Simulation summary

r2SCAN gives Sr incorporated on the Ca sublattice (site 1 of 3) in Ca6 O1 Si2 (space group P2_1/c, monoclinic) (1 in 24) a substitution energy of 0.29 eV. PBEsol predicts that a K2 O4 Pt1 Rb1(100) slab (space group I-4m2, tetragonal) (15.8 Å film) has a theoretical band gap of 0.00 eV. r2SCAN gives a nanosheet of Se10 Sn4 Ti1 (space group C2/m, monoclinic) (2 layers) an electron affinity of 5.69 eV. PBE0-1/3 gives a neutral vacancy on the O sublattice in Co1 Cs1 K2 O2 (space group I4/mmm, tetragonal) (30-atom cell) a theoretical gap between filled and empty levels of 1.803 eV, a net spin moment of the cell of 10 μB and a largest spin moment on one atom of 1.923 μB. r2SCAN gives Pt3Cu4Al (space group R3m) a lattice constant a of 2.722 Å and a lattice constant c of 50.54 Å. LDA predicts that low-temperature orthorhombic NaCN (space group Pmmn) (remark: doubtful: it includes the strain energy of another functional's geometry) has a formation energy of -0.16 eV per atom. When NaCN (Fm-3m) is measured, the formation enthalpy is -87.5 kJ/mol (298 K). r2SCAN gives a neutral vacancy on the S sublattice (site 2 of 5) in Pt3 S5 Se5 Ti2 (space group P3m1, trigonal) (45-atom cell) a density of states within about 0.4 eV of the Fermi level of 0.289 states/eV per atom. r2SCAN gives Ba1 Co2 S3 (space group Cmcm, orthorhombic) a lattice constant a of 8.820 Å, a lattice constant b of 11.32 Å and a lattice constant c of 5.223 Å. LDA gives a Ge1 Rh2 Zn1(110) slab (space group P4/mmm, tetragonal) (6.4 Å film) (remark: doubtful: it includes the strain energy of another functional's geometry) a surface energy of 1.56 J/m². r2SCAN gives Ag2 As1 Sb1 Sr1 (space group P4/nmm, tetragonal) a lattice constant a of 4.644 Å, a lattice constant c of 11.28 Å, a density of 6.830 g/cm³, a mean distance to the nearest neighbour of 2.875 Å and a shortest distance between two atoms of 2.667 Å. vdW-DF-cx predicts that a neutral Se vacancy (site 1 of 5) in WMo3S3Se5 (space group P1) (24-atom cell, from the pure elements) (remark: doubtful: it includes the strain energy of another functional's geometry) has a formation energy of 2.98 eV. AM05 gives vanadium incorporated on the Nb sublattice in Cu1 In1 Nb1 Rh1 (space group F-43m, cubic) (1 in 8) (remark: doubtful: it includes the strain energy of another functional's geometry) a substitution energy of 0.56 eV. HSE12 gives a Cl3 Li6 N1(11-20) slab (space group P-3m1, trigonal) (7.2 Å film) a theoretical smallest direct gap of 2.940 eV. BEEF-vdW gives a (110) film of Zr2FeIn (about 9 Å thick (on the ordered crystal's own axes)) (remark: doubtful) a work function of 4.21 eV. PBEsol predicts that LaPdCd (space group P31m) has a density of states within about 0.4 eV of the Fermi level of 0.699 states/eV per atom. AK13 gives Pt1 S3 Se1 Te1 (space group P-1, triclinic) a mean electron effective mass of 0.49 electron masses. PBEsol predicts that a B1 Pd2(010) slab (space group Pnnm, orthorhombic) (7.6 Å film) has a surface energy of 1.87 J/m². LDA predicts that a hcp nickel(11-20) slab (3.7 Å film) has a work function of 4.89 eV. Measurements on Ni (Fm-3m) find a work function of 5 eV (approximate value, photoelectric). HISS+SOC gives yttrium fluoroselenide (space group P6_3/mmc, hexagonal) a theoretical band gap of 2.97 eV. MEAM (force field) gives a Pt7 V1(100) slab (space group I4/mmm, tetragonal) (5.8 Å film) a surface energy of 2.43 J/m². N12-SX predicts that an Al4 As4 Cd1 Se1(11-20) slab (space group R3m, rhombohedral) (8.1 Å film) (remark: doubtful: it includes the strain energy of another functional's geometry) has a surface energy of 0.66 J/m². MACE-MPA-0 (machine-learned potential) predicts that Ag2 Cr2 S6 Sb1 (space group C2/m, monoclinic) has a formation energy of -0.40 eV per atom. PBEsol gives Bi incorporated on the Te sublattice (site 3 of 3) in a sheet of S1 Sb4 Te5 (1 in 10) (remark: doubtful) a substitution energy of 1.23 eV. HSE06 predicts that a thin (110)-oriented layer of C1 F1 La1 N2 (about 13 Å thick (on the ordered crystal's own axes), with H for the outermost F) has an ionization potential of 5.94 eV.